Computed values

monoclinic Au3Zn7Cu [Cm] was studied in GGA-PBEsol, where its E_form equals -0.17 eV/atom.